Simulation summary

When the band of the rock of CH3 bonded to N (mixed with the bend of OH bonded to Si; umbrella of CH3 bonded to Si; the higher in wavenumber of 2 such; 2 modes per cell) at the reacting site after the step O-H* + SiMe3(NMe2) → O-SiMe2(NMe2)* + CH4 on amorphous SiO2 slab bearing 4.1 OH per square nanometer of surface (A_cell = 1.5 nm²) is calculated with rev-vdW-DF2 (remark: such values missed their lab check in r2SCAN+rVV10; one small patch, and a learned potential made the glass; the product may have lower forms), the harmonic wavenumber (intensity-weighted mean) is 1242 cm-1.

We ran DD-r²SCAN on a Ge vacancy (V(Ge)) in Ge (total magnetic moment 1 μB for q = -3 and 0 μB for q = -4) (remark: one charge would lose its carrier to a band; such barriers missed their lab check, and real ones can be far lower) and found that its classical capture barrier from the configuration-coordinate curves (electron capture at charge -3) is 0.03 eV, its Marcus capture barrier (electron capture at charge -3) is 0.03 eV and its Marcus capture barrier (hole capture at charge -4) is 1.91 eV.

We ran r2SCAN on an O atom (bonded to 1 In and 2 Ga; 2.55 Å from the defect) at an O vacancy holding one H (charge -1; as H on metal; the missing O was bonded to 1 In, 1 Ga and 2 Zn; nearest metals Ga at 1.9 Å, Zn at 2.1 Å, In at 2.3 Å, Ga at 2.4 Å and Zn at 2.5 Å) in a-InGaZnO4 model prepared by cooling at 270 K/ps (remark: such values missed their lab check; a learned potential made the glass; metals trap two of the electrons, and in HSE06 such forms are almost never as stable as charge +1) and found that its quadrupole coupling C_Q of ¹⁷O is -5.16 MHz and its field-gradient asymmetry η is 0.85.

When Si on B's site in zinc-blende BP (F-43m) (charge +1, no free-carrier scattering, 1e20 defects/cm³) is calculated with r²SCAN + T-matrix and Boltzmann transport (remark: this method missed its lab check on dopants that give free carriers), the mean phonon-defect scattering rate from the force-constant change alone (1.5 THz) is 0.0088 ns⁻¹, the mean phonon-defect scattering rate from the force-constant change alone (2 THz) is 0.029 ns⁻¹, the mean phonon-defect scattering rate from the force-constant change alone (3 THz) is 0.16 ns⁻¹, the mean phonon-defect scattering rate from the force-constant change alone (4 THz) is 0.61 ns⁻¹, the mean phonon-defect scattering rate from the force-constant change alone (6 THz) is 6.1 ns⁻¹ and the mean phonon-defect scattering rate from the force-constant change alone (8 THz) is 44 ns⁻¹.

When the gas-phase DEA reaction e⁻ + NbS → Nb + S⁻ is calculated with CCSD(T)//ωB97X-D3(BJ) (remark: not checked against measurements; some of this molecule's thresholds have a large triples correction), the thermochemical threshold energy at 0 K is 3.46 eV.

We ran rev-vdW-DF2 on the reaction CF2* → CF* + F* on Ir(211) and found that its C-F distance in the transition state (breaking bond) is 1.78 Å, its magnitude of the transition state's imaginary frequency (rigid slab) is 325 cm-1, its net Bader charge on the adsorbate in the transition state is -0.58 e and its zero-point correction to the forward barrier is -0.04 eV.

When perovskite-phase SrTiO3 with Zr occupying 1 of the Ti sites in 4 formula units ((111) film clamped to the lattice of SrRuO3, space group P1, pseudocubic axes a ≤ b ≤ c) is calculated with r²SCAN+rVV10 (remark: not checked against measurements; for one orientation of the dopants; the cell is polar, so this may be a frozen ferroelectric's response; omits the quantum motion that keeps real SrTiO3 non-polar; includes local shifts around the defects), the ionic polarization from formal charges is 8.8 μC/cm².

When Si (Fd-3m) with Al on 0.781% of the Si sites (3.9×10²⁰ cm⁻³) (periodic array of neutral dopants, at the undoped r2SCAN lattice, no spin-orbit coupling) is calculated with HSE06 on r²SCAN geometries (remark: this method missed its lab check), the optical effective mass of the holes is 0.366 m_e and the unscreened plasma energy is 1.21 eV.